First-principles data

[SCAN+rVV10] InGaS2 (R3m), +1% uniaxial strain along [0001]: calculated direct band gap = 1.487 eV
[HSE06] Sr4ZnCdBi4 (Cm, #8): calculated direct band gap = 0.410 eV